Calculated properties

- isolated neutral B–Al diatomic system, lowest electronic state found, relative to the separate atoms: scalar-relativistic LDA (remark: not checked against measurements) pair potential V(r) at r = 0.7 Å 73.66 eV, pair potential V(r) at r = 0.8 Å 47.95 eV, pair potential V(r) at r = 0.9 Å 32.75 eV, pair potential V(r) at r = 1 Å 22.97 eV, pair potential V(r) at r = 1.1 Å 15.66 eV, pair potential V(r) at r = 1.2 Å 10.22 eV
- isolated neutral Mo–In diatomic system, lowest electronic state found, relative to the separate atoms: scalar-relativistic r2SCAN (remark: not checked against measurements) pair potential V(r) at r = 0.35 Å 8202.4 eV, pair potential V(r) at r = 0.4 Å 5624.4 eV, pair potential V(r) at r = 0.45 Å 4011.3 eV, pair potential V(r) at r = 0.5 Å 2965.7 eV, pair potential V(r) at r = 0.6 Å 1706.1 eV, pair potential V(r) at r = 0.7 Å 998.3 eV
- isolated neutral Na–Kr diatomic system, lowest electronic state found, relative to the separate atoms: scalar-relativistic r2SCAN (remark: not checked against measurements) pair potential V(r) at r = 1.8 Å 4.955 eV, pair potential V(r) at r = 2 Å 2.431 eV, pair potential V(r) at r = 2.2 Å 1.212 eV, pair potential V(r) at r = 2.4 Å 0.626 eV, pair potential V(r) at r = 2.6 Å 0.341 eV, pair potential V(r) at r = 2.8 Å 0.198 eV
- isolated neutral Li–Ar diatomic system, lowest electronic state found, relative to the separate atoms: scalar-relativistic ωB97M-V (remark: not checked against measurements) pair potential V(r) at r = 1.2 Å 12.02 eV, pair potential V(r) at r = 1.3 Å 8.078 eV, pair potential V(r) at r = 1.4 Å 5.411 eV, pair potential V(r) at r = 1.5 Å 3.628 eV, pair potential V(r) at r = 1.6 Å 2.445 eV, pair potential V(r) at r = 1.8 Å 1.155 eV
- isolated neutral C–Ag diatomic system, lowest electronic state found, relative to the separate atoms: scalar-relativistic r2SCAN (remark: not checked against measurements) pair potential V(r) at r = 0.15 Å 9286.6 eV, pair potential V(r) at r = 0.2 Å 5467.7 eV, pair potential V(r) at r = 0.25 Å 3436.9 eV, pair potential V(r) at r = 0.3 Å 2248.8 eV, pair potential V(r) at r = 0.35 Å 1532.0 eV, pair potential V(r) at r = 0.4 Å 1085.4 eV
- isolated neutral Mn–Re diatomic system, lowest electronic state found, relative to the separate atoms: scalar-relativistic Hartree-Fock (remark: not checked against measurements; lacks spin-orbit coupling, which matters here) pair potential V(r) at r = 1.6 Å 13.36 eV, pair potential V(r) at r = 1.8 Å 7.366 eV, pair potential V(r) at r = 2 Å 4.318 eV, pair potential V(r) at r = 2.2 Å 2.586 eV
- isolated neutral He–Ti diatomic system, lowest electronic state found, relative to the separate atoms: scalar-relativistic MP2 (remark: not checked against measurements) pair potential V(r) at r = 2 Å 0.746 eV, pair potential V(r) at r = 2.2 Å 0.546 eV, pair potential V(r) at r = 2.4 Å 0.392 eV
- an isolated pair of neutral V and Hg atoms, lowest electronic state found, relative to the separate atoms: scalar-relativistic ωB97M-V (remark: not checked against measurements) pair potential V(r) at r = 0.3 Å 10235.9 eV, pair potential V(r) at r = 0.35 Å 6834.4 eV, pair potential V(r) at r = 0.4 Å 4667.9 eV, pair potential V(r) at r = 0.45 Å 3287.1 eV, pair potential V(r) at r = 0.5 Å 2384.1 eV, pair potential V(r) at r = 0.6 Å 1322.2 eV
- an isolated pair of neutral Fe and Mo atoms, lowest electronic state found, relative to the separate atoms: scalar-relativistic CCSD(T) (remark: not checked against measurements) pair potential V(r) at r = 0.3 Å 7201.4 eV, pair potential V(r) at r = 0.35 Å 4806.4 eV, pair potential V(r) at r = 0.4 Å 3350.8 eV, pair potential V(r) at r = 0.45 Å 2395.6 eV, pair potential V(r) at r = 0.5 Å 1750.5 eV, pair potential V(r) at r = 0.6 Å 981.4 eV
- isolated neutral Ne–Pb diatomic system, lowest electronic state found, relative to the separate atoms: scalar-relativistic ωB97M-V (remark: not checked against measurements; lacks spin-orbit coupling, which matters here) pair potential V(r) at r = 0.9 Å 168.7 eV, pair potential V(r) at r = 1 Å 109.4 eV, pair potential V(r) at r = 1.1 Å 69.99 eV, pair potential V(r) at r = 1.2 Å 44.81 eV, pair potential V(r) at r = 1.3 Å 28.84 eV, pair potential V(r) at r = 1.4 Å 18.70 eV
- an isolated pair of neutral Fe and Pb atoms, lowest electronic state found, relative to the separate atoms: scalar-relativistic LDA (remark: not checked against measurements) pair potential V(r) at r = 0.8 Å 469.3 eV, pair potential V(r) at r = 0.9 Å 290.1 eV
- isolated neutral B–W diatomic system, lowest electronic state found, relative to the separate atoms: scalar-relativistic PBE0 (remark: not checked against measurements; lacks spin-orbit coupling, which matters here) pair potential V(r) at r = 0.7 Å 188.1 eV, pair potential V(r) at r = 0.8 Å 110.5 eV, pair potential V(r) at r = 0.9 Å 65.48 eV, pair potential V(r) at r = 1 Å 39.01 eV, pair potential V(r) at r = 1.1 Å 22.93 eV, pair potential V(r) at r = 1.2 Å 13.17 eV
- isolated neutral I–Au diatomic system, lowest electronic state found, relative to the separate atoms: scalar-relativistic r2SCAN (remark: not checked against measurements) pair potential V(r) at r = 0.4 Å 8907.3 eV, pair potential V(r) at r = 0.45 Å 6226.3 eV, pair potential V(r) at r = 0.5 Å 4509.8 eV, pair potential V(r) at r = 0.6 Å 2529.8 eV, pair potential V(r) at r = 0.7 Å 1465.3 eV, pair potential V(r) at r = 0.8 Å 879.9 eV
- isolated neutral F–Cs diatomic system, lowest electronic state found, relative to the separate atoms: scalar-relativistic CCSD(T) (remark: not checked against measurements) pair potential V(r) at r = 0.2 Å 8869.3 eV, pair potential V(r) at r = 0.25 Å 5462.8 eV, pair potential V(r) at r = 0.3 Å 3618.8 eV, pair potential V(r) at r = 0.35 Å 2526.3 eV, pair potential V(r) at r = 0.4 Å 1804.3 eV, pair potential V(r) at r = 0.45 Å 1305.5 eV
- isolated neutral Tc–Ir diatomic system, lowest electronic state found, relative to the separate atoms: scalar-relativistic Hartree-Fock (remark: not checked against measurements; lacks spin-orbit coupling, which matters here) pair potential V(r) at r = 1.1 Å 146.6 eV, pair potential V(r) at r = 1.2 Å 90.00 eV, pair potential V(r) at r = 1.3 Å 54.98 eV, pair potential V(r) at r = 1.4 Å 33.71 eV, pair potential V(r) at r = 1.5 Å 20.94 eV, pair potential V(r) at r = 1.6 Å 13.41 eV
- isolated neutral Mg–Cs diatomic system, lowest electronic state found, relative to the separate atoms: scalar-relativistic LDA (remark: not checked against measurements) pair potential V(r) at r = 1.1 Å 86.44 eV, pair potential V(r) at r = 1.2 Å 62.61 eV, pair potential V(r) at r = 1.3 Å 45.82 eV, pair potential V(r) at r = 1.4 Å 33.60 eV, pair potential V(r) at r = 1.5 Å 24.64 eV, pair potential V(r) at r = 1.6 Å 18.10 eV